{"formula": "AgSnGaF₆", "sg": "P3", "xc": "HSE06+BSE", "Eb^exc of the direct-exciton ground state [eV]": 2.407, "lowest bright exciton energy [eV]": 4.483, "RI at 589 nm (incl. excitons)": 1.858}
{"formula": "Na₂CdZrO₄", "sg": "I4̄", "xc": "LAK", "calculated direct band gap [eV]": 3.469}
{"formula": "Sr₂HfPtO₆", "sg": "C2/m", "case": "+1.5% biaxial strain in the (001) plane", "xc": "DFT (r2SCAN)", "atomic volume [A^3/atom]": 13.2}
{"formula": "ilmenite-type zinc metastannate", "sg": "R3̄", "case": "+2.4% uniaxial strain along [0001]", "xc": "rigid-ion Morse (force field)", "atomic volume [A^3/atom]": 11.4}
{"formula": "W₅Cu", "sg": "P4/mmm", "xc": "DFT-LDA", "formation energy from the elements [eV/atom]": 0.20}
{"formula": "KCaI2Br", "sg": "P1", "case": "+3% biaxial strain in the (001) plane", "xc": "DFT (r2SCAN)", "lowest q = 0 optical phonon frequency ν_opt (minus sign if imaginary) [cm-1]": 33.48, "average high-frequency dielectric constant": 2.856, "orientationally averaged refractive index in the long-wavelength limit": 1.690}
{"formula": "Ag₆Zn", "sg": "C2/m", "xc": "DFT (r2SCAN)", "crystal density [g/cm^3]": 10.05, "mean NN distance [angstrom]": 2.838, "lattice parameter a [angstrom]": 9.090, "cell parameter along the b axis [angstrom]": 4.094, "c [angstrom]": 6.385, "β (conventional cell) [°]": 97.59}
{"formula": "Mg4SeTe3", "sg": "R3m", "xc": "DFT (PBEsol)", "lowest q = 0 optical phonon frequency ν_opt (minus sign if imaginary) [cm-1]": 29.05, "phonon thermal conductivity perpendicular to the c-axis at 300 K [W/(m·K)]": 6.880, "lattice thermal conductivity parallel to c (300 K) [W/(m·K)]": 5.463}